DFT results

r2SCAN run on orthorhombic Zn2VN3 (Cmc21) finished: mean on-site force constant Φii of Zn = 142 N/m, mean on-site force constant Φii of V = 539 N/m, mean on-site force constant Φii of N = 264 N/m